Calculated properties

Ce(AsO4)F [Pnma]
functional: r2SCAN meta-GGA
mean Bader basin volume (Ce): 15.1 Å³
mean Bader basin volume (As): 7.9 Å³
mean Bader basin volume (O): 16.0 Å³
mean Bader basin volume (F): 15.5 Å³